Computed values

We ran WC on Ge₃Se₂Te (P2₁/m) and found that its computed E_g (direct) is 0.548 eV. We ran HSE06 on MgCdAl₄O₈ (F-43m) and found that its computed E_g (direct) is 5.406 eV. We ran DD-r²SCANH on InGaAl2P4 (P-42m) (+0.8% uniaxial strain along [001]) and found that its computed E_g (direct) is 2.387 eV. We ran DD-RSH-CAM on AgSb₃O₆ (P2/m) and found that its computed E_g (direct) is 2.776 eV. When Rb₂AuH₅ (I4mm) (+3.6% (001) biaxial strain) is calculated with HISS+SOC, the computed E_g (direct) is 2.951 eV, the energy relative to the unstrained structure is 3.496 meV/atom and the avg. in-plane stress (+ = tension) is 0.763 GPa. We ran DD-r²SCANH on TiSn2C3 (P63mc) and found that its computed E_g (direct) is 2.549 eV. We ran HSE06+D3(BJ) on InGaTe₃ (P2₁/m) and found that its computed E_g (direct) is 0.478 eV. We ran HSE06 on ZnPbP₂ (I-42d) and found that its computed E_g (direct) is 0.556 eV. When GaAlSeS (P3m1) (-2% (0001) biaxial strain) is calculated with evGW0@r²SCAN, the computed E_g (direct) is 3.748 eV. We ran M05 on ordered MgS₀.₅Se₀.₅ (P-4m2) (+1% (100) biaxial strain) and found that its computed E_g (direct) is 5.192 eV. When Rb5CuSb2 (R-3m) is calculated with GW (G₀W₀@PBE), the computed E_g (direct) is 1.537 eV. We ran DD-r²SCANH on RbMgAs₃O₆ (R3) and found that its computed E_g (direct) is 6.657 eV. When Cs₂NaGaBr₆ (Fm-3m) is calculated with HSE06, the computed E_g (direct) is 2.720 eV. We ran HSE06 on Ga4AlSb3As2 (Imm2) and found that its computed E_g (direct) is 0.806 eV. When LiSc₂TaO₆ (R3) (+2.25% (0001) biaxial strain) is calculated with r2SCAN, the computed E_g (direct) is 4.667 eV. When NaTaN2 (R-3m) (at 2.5 GPa) is calculated with LDA, the computed E_g (direct) is 1.823 eV.